First-principles data

## alpha-Al2O3, complex of a substitutional Mg impurity at the Al site and a substitutional Zn impurity at the Al site, charge -1, spin 1/2, about C1 symmetry, nucleus: O with 2 Al at 1.86 to 1.97 Å, 1 Mg at 1.98 Å and 1 Zn at 2.08 Å, with the most spin
r2SCAN on HSE06 geometries results
remark: HSE06, which gave the structure, may spread the hole too far
quadrupole coupling eQVzz/h of ¹⁷O: -8.31 MHz
net spin on the atom (in its Voronoi cell): 0.420 electrons